r²SCAN+rVV10 gives GaTlI4 (space group P2_1/c, #14) a formation energy of -0.65 eV/atom.

r²SCAN predicts that Sn3InMg12 (space group P4/mmm, #123) has an interband ε2 (0.5 eV) of 43, an interband ε2 (0.75 eV) of 18, an interband ε2 (1 eV) of 23, an interband ε2 (1.25 eV) of 47, an interband ε2 (1.5 eV) of 30 and an interband ε2 (2 eV) of 40.

r²SCAN+U predicts that WMnZnO6 (space group P4_2nm, #102) has an energy above hull of 59 meV/atom and a density of 7.11 g/cm³.

r²SCAN+rVV10 gives K2SiSeS2 (space group C2/m) a formation energy of -1.25 eV/atom.

r²SCAN gives Mo3TlSe3 (space group P6_3/m, #176) a volume of 23.2 Å³/atom.

r²SCAN+rVV10 predicts that TbTlTe2 (space group R-3m, #166) has a bulk over shear modulus of 1.64, a longitudinal sound speed of 2.96 km/s, a transverse sound speed of 1.72 km/s, a mean sound speed of 1.90 km/s, a Debye temperature of 175 K and a minimum lattice thermal conductivity of 0.34 W/(m K).

r²SCAN predicts that NbInS2 (space group P6_3/mmc, #194) has an electrons per atom (filled shells, In 5s) of 1.5, a band centre from the Fermi level (filled shells, In 5s) of -4.27 eV, an electrons per atom (filled shells, In 5p) of 1.3, an electrons per atom (filled shells, Nb 4d) of 4.1, an electrons per atom (filled shells, S 3p) of 4.4 and a band centre from the Fermi level (filled shells, S 3p) of -3.89 eV.

r²SCAN predicts that Sr3Pt4As4 (space group Pmmm) (remark: metallic, and in good metals electrons carry most of the heat) has a bulk over shear modulus of 2.56, a longitudinal sound speed of 3.82 km/s, a transverse sound speed of 1.94 km/s, a mean sound speed of 2.17 km/s, a Debye temperature of 232 K and a minimum lattice thermal conductivity of 0.55 W/(m K).

r²SCAN+rVV10 gives C16H17NO (space group P2_1, #4) a formation energy of -0.06 eV/atom.

r²SCAN+U shifted to the HSE06 gap gives Cr2P5O16 (space group P2/c, #13) a theoretical onset above band gap of 0.00 eV, an onset of direct absorption at 10 per μm of 0.75 eV, a direct absorption at 589 nm of 2.8 per μm and an efficiency of an ideal solar cell 0.5 μm thick by direct absorption of 15.4 %.

r²SCAN predicts that Pd2YP2 (space group I4/mmm, #139) has a resistivity times mean free path along worst axis of 19.1 ×10⁻¹⁶ Ω m².

r²SCAN+rVV10 predicts that NaPb2PuBr8 (space group P-1) has a magnetic moment of 0.42 μB/atom.